At the r2SCAN+rVV10//rev-vdW-DF2 level, C2 adsorbed on Ru(0001) with an O precoverage of 13.8 nm⁻² (in-plane cell area 1.02 nm²) (remark: the same calculation in rev-vdW-DF2 missed its lab check on clean surfaces) shows a formation energy (reference species: CH4(g), H2(g)) of 7.03 eV and a ΔE_ads relative to the clean surface (positive = weaker adsorption) of 3.89 eV.

At the r2SCAN level, Cl_i in low-density a-InGaZnO4 (ρ = 5.53 g/cm³) (position occupied in the -1 charge state by chloride, with Zn–Cl bond distances of 2.27 and 2.49 Å, εF at the CBM, Cl chemical potential taken from ½Cl2) (remark: a learned potential made the glass; not checked against measurements; one site in one model) shows a formation energy at charge -1 of -1.59 eV.

According to RPBE//rev-vdW-DF2, the CH3C(C)CH2 adsorbate on Mo(110) (remark: the same calculation in rev-vdW-DF2 missed its lab check) has a formation energy (reference species: CH4(g), H2(g)) of 3.68 eV.